1. W₂Ta (I4/mmm, no. 139), vanadium atom occupying a tungsten lattice site, 1 in every 18 substituted: GGA-PBEsol substitutional energy 0.2 eV